Computed values

According to r²SCAN, melt-quenched amorphous Ge–P–Se (23 at.% Ge, 9 at.% P and 68 at.% Se) (remark: a learned potential made the glass) has a static dielectric constant ε0 of 8.72.

According to r²SCAN, amorphous Si79Zr21 oxide (remark: a learned potential made the glass) has a static dielectric constant ε0 of 5.46.

According to r²SCAN, melt-quenched amorphous Ge–As–Se (5 at.% Ge, 8 at.% As and 87 at.% Se) (remark: a learned potential made the glass) has a static dielectric constant ε0 of 8.61.

According to r²SCAN, amorphous Ge44Sb25Se31 (remark: a learned potential made the glass) has a static dielectric constant ε0 of 24.4.

At the r²SCAN level, melt-quenched amorphous Ta0.71Al0.17Y0.12Ox (remark: a learned potential made the glass) shows a static dielectric constant ε0 of 14.7.

According to r²SCAN, melt-quenched amorphous Zr0.59Nb0.34Ba0.07Ox (remark: a learned potential made the glass) has a static dielectric constant ε0 of 21.5.

At the r²SCAN level, melt-quenched amorphous Zn0.52Al0.25Ge0.15In0.08Ox (remark: a learned potential made the glass) shows a static dielectric constant ε0 of 11.3.

At the r²SCAN level, melt-quenched amorphous aluminum lanthanum oxide (La/(Al+La) = 0.12) (remark: a learned potential made the glass) shows a static dielectric constant ε0 of 10.2.

At the r²SCAN level, melt-quenched amorphous Zn0.53Ga0.38Hf0.09Ox (remark: a learned potential made the glass) shows a static dielectric constant ε0 of 13.0.

At the r²SCAN level, melt-quenched amorphous Hf0.56Zr0.39Al0.05Ox (remark: a learned potential made the glass) shows a static dielectric constant ε0 of 19.8.

According to r²SCAN, melt-quenched amorphous Hf0.74La0.14Ti0.12Ox (remark: a learned potential made the glass) has a static dielectric constant ε0 of 20.9.

According to r²SCAN, melt-quenched amorphous aluminum yttrium oxide (Y/(Al+Y) = 0.12) (remark: a learned potential made the glass) has a static dielectric constant ε0 of 9.42.

According to r²SCAN, melt-quenched amorphous Ge–Sb–Se (25 at.% Ge, 5 at.% Sb and 70 at.% Se) (remark: a learned potential made the glass) has a static dielectric constant ε0 of 8.75.

At the r²SCAN level, melt-quenched amorphous Ge–Sb–Te (5 at.% Ge, 42 at.% Sb and 53 at.% Te) (remark: a learned potential made the glass) shows a static dielectric constant ε0 of 36.2.

According to r²SCAN, melt-quenched amorphous SiBaOx (Si:Ba = 81:19) (remark: a learned potential made the glass) has a static dielectric constant ε0 of 5.80.

According to r²SCAN, amorphous Si88P12 oxide (remark: a learned potential made the glass) has a static dielectric constant ε0 of 4.11.

According to r²SCAN, amorphous Hf15Ti9Te76 oxide (remark: a learned potential made the glass) has a static dielectric constant ε0 of 25.1.

At the r²SCAN level, melt-quenched amorphous Hf0.62Ta0.22Si0.16Ox (remark: a learned potential made the glass) shows a static dielectric constant ε0 of 16.9.

According to r²SCAN, melt-quenched amorphous Si0.33Sr0.29B0.21Al0.17Ox (remark: a learned potential made the glass) has a static dielectric constant ε0 of 7.48.

At the r²SCAN level, melt-quenched amorphous SiAlOx (Si:Al = 89:11) (remark: a learned potential made the glass) shows a static dielectric constant ε0 of 4.01.

According to r²SCAN, melt-quenched amorphous Al0.39Hf0.33Zr0.28Ox (remark: a learned potential made the glass) has a static dielectric constant ε0 of 16.1.

At the r²SCAN level, melt-quenched amorphous Sb–Se–S (51 at.% Sb, 13 at.% Se and 36 at.% S) (remark: a learned potential made the glass) shows a static dielectric constant ε0 of 24.6.

According to r²SCAN, melt-quenched amorphous BNH (atomic ratio B:N:H = 39:26:35, 1.960 g/cm3) (remark: a learned potential made the glass) has a static dielectric constant ε0 of 5.83.

According to r²SCAN, melt-quenched amorphous Al0.66Hf0.34Ox (remark: a learned potential made the glass) has a static dielectric constant ε0 of 12.8.

At the r²SCAN level, melt-quenched amorphous TiHfBiOx (Ti:Hf:Bi = 81:11:8) (remark: a learned potential made the glass) shows a static dielectric constant ε0 of 31.1.

At the r²SCAN level, amorphous In55Zn45 oxide (remark: a learned potential made the glass) shows a static dielectric constant ε0 of 14.9.

At the r²SCAN level, melt-quenched amorphous HfYOx (Hf:Y = 79:21) (remark: a learned potential made the glass) shows a static dielectric constant ε0 of 19.4.

At the r²SCAN level, melt-quenched amorphous SiNaOx (Si:Na = 81:19) (remark: a learned potential made the glass) shows a static dielectric constant ε0 of 4.76.

At the r²SCAN level, melt-quenched amorphous Sn–Ge–Se (12 at.% Sn, 21 at.% Ge and 67 at.% Se) (remark: a learned potential made the glass) shows a static dielectric constant ε0 of 10.2.

According to r²SCAN, melt-quenched amorphous La0.54Hf0.46Ox (remark: a learned potential made the glass) has a static dielectric constant ε0 of 21.5.

According to r²SCAN, melt-quenched amorphous hafnium aluminum oxynitride (Hf0.92Al0.08O1.261N0.466) (remark: a learned potential made the glass) has a static dielectric constant ε0 of 22.2.

At the r²SCAN level, melt-quenched amorphous Al0.75P0.25Ox (remark: a learned potential made the glass) shows a static dielectric constant ε0 of 6.87.